First-principles data

ZnCuSi (space group P6̄2m, hexagonal) / SevenNet-0 (machine-learned potential) / ΔH_f: 0.0 eV atom⁻¹
GeSb₂S₄ (space group R3m, rhombohedral), +0.5% uniaxial strain along [0001] / r2SCAN+rVV10 / calculated band gap: 0.3 eV
HfWO₅ (space group Pmn2₁, orthorhombic) / PBE (remark: doubtful) / hole effective mass (harmonic mean over directions): 4.251 mₑ
CoNiCu (space group P3m1, trigonal), -0.8% uniaxial strain along [11-20] / PBE / unit-cell edge length a: 2.505 Å / lattice parameter c: 6.219 Å / D_calc: 8.955 g cm⁻³ / average nearest-neighbour interatomic distance: 2.466 Å / shortest Co nearest-neighbour distance: 2.457 Å / first-shell Co bond distance (max.): 2.565 Å
silica (SiO₂) (space group C2, monoclinic), at 2.5 GPa / PBE / first-shell O bond distance (max.): 1.645 Å / volume change: -4.935 %
cobalt orthosilicate (Co₂SiO₄) (space group Fd3̄m, cubic), +2% uniaxial strain along [001] / PBE / near-Fermi-level density of states (DOS, window half-width ≈ 0.4 eV): 0.600 states/eV per atom / near-E_F spin polarization: -97.79 % / largest single-site spin moment (m_max): 2.594 μ_B / total energy per atom referenced to zero strain: 2.380 meV/atom / uniaxial tensile stress (negative in compression): 4.050 GPa; vs experimental value: unstrained Co2SiO4 (Pnma): ordered moment = 3.9 μB (for Co, 4.2 K, Co1 (4a) site, neutron diffraction)
barium ruthenate (BaRuO₃) (space group Cmmm, orthorhombic), on the lattice of SrRuO3 / PBEsol / average nearest-neighbour interatomic distance: 2.108 Å / ⟨d_NN⟩ (Ba site, 5-fold coordination): 2.751 Å
Ir₂GaSb (space group P6̄m2, hexagonal), +3% shear strain between [11-20] and [1-100] / PBE / average nearest-neighbour interatomic distance: 2.631 Å / shortest Sb nearest-neighbour distance: 2.674 Å / first-shell Sb bond distance (max.): 2.685 Å
AgLi₃H₈N₄ (space group I4̄, tetragonal) / HSE06@PBE / calculated minimum vertical band gap: 3.557 eV
CaLi₉Co₂ (space group P6/mmm, hexagonal) / LDA / near-Fermi-level density of states (DOS, window half-width ≈ 0.4 eV): 0.807 states/eV per atom / near-E_F spin polarization: -39.04 % / largest single-site spin moment (m_max): 1.125 μ_B
Zr3Mn3Bi2 (space group R32), no spin / LDA (VWN) (remark: doubtful: it includes the strain energy of another functional's geometry) / E − E_FM (FM-initialized reference): -63.76 meV per Mn atom
SnSi2Ge3 (space group Imm2), +2.4% biaxial strain in the (001) plane / PBE (remark: doubtful: the gap is so narrow that the bands may be crossed or inverted) / calculated band gap: 0.1 eV